Computed values

Compound	Space group	Case	Functional	Effective mass of electrons [m₀]
Ga2In3N6Sc	Cm, monoclinic	-	PBEsol	0.12
K2PtC2	P-3m1	-	r²SCAN	0.26
GeN4Sn2	P2_1/m, monoclinic	+1.5% [001] uniaxial strain	r²SCAN	0.15
BiS3Sb	C2, monoclinic	-	WC	0.24